Calculated properties

Formula; Space group; Case; Method; Remark; Result; measured
tetragonal Mg2ScSn; #123; at 6 GPa; hybrid DFT (HSE06); -; theoretical band gap Eg 0.00 eV; -
BaMgSbH; P3m1; -; DD-RSH-CAM; -; theoretical band gap Eg 2.26 eV; -
InGe2Te3; P-3m1; on the lattice of InSn2Te3; DFT (r2SCAN); -; "DOS near EF (about ±0.2 eV) 0.421 states/eV per atom; direction-averaged Drude plasma frequency 3.734 eV; basal-plane Drude plasma energy ħω_p 3.613 eV; bare c-axis plasma frequency ωp,c 3.965 eV; directionally averaged resistivity–mean free path product 23.04 10⁻¹⁶ Ω m²; (ρλ)_ab 24.42 10⁻¹⁶ Ω m²"; -
K7NaSe4; P-43m; -; DFT (PBEsol); doubtful; orientationally averaged effective hole mass (harmonic average) 2.958 mₑ; -
CoSi; C2/m; -; RPA@PBEsol; doubtful: it includes the strain energy of another functional's geometry; formation energy from the elements -0.35 eV per atom; CoSi (cubic, P213): formation enthalpy = -100.5 kJ/mol
tetragonal Rb2NbSeCl5; #107; at 2 GPa; DFT (r2SCAN); -; change in cell volume -9.540 %; -
cubic NbIr3; #221; +2% uniaxial strain along [110]; DFT (r2SCAN); -; lowest optical phonon frequency at Γ (imaginary shown as negative) 121.8 cm-1; -
tetragonal Zn2PSe4; #121; -; SevenNet-l3i5 (machine-learned potential); without LO-TO splitting; ω_max(Γ) 225 cm-1; -